Computed values

Crystal & Space group & Functional & Clamped-ion permittivity ε∞ computed with the r2SCAN functional \\
\hline
triclinic AsB₂BiO₆ & P1 & r2SCAN & 3.60 \\